Crystal  Space group  Case  Theory  Remark  Result
tin germanide SnGe<sub>5</sub>  C2/m  -  r²SCAN  -  mean density of states in a window of roughly ±0.4 eV centred on E<sub>F</sub> 0.045 states/eV per atom
intermetallic AlNb<sub>2</sub>  P6<sub>3</sub>/mmc  neutral aluminum-on-niobium antisite (Al<sub>Nb</sub>) (14-fold site), 36-atom host supercell, Nb-rich regime  GGA-PBEsol  -  formation energy E<sub>f</sub> 0.44 eV
As1 Bi1 Se1 Te2  -  atomically thin sheet  revTPSS  doubtful  conduction band minimum below the vacuum level 4.86 eV
ordered Si<sub>0.5</sub>Ge<sub>0.5</sub>  Pmna  -  PET-OMAD-S (machine-learned potential)  -  average volume per atom 21.3 Å³/atom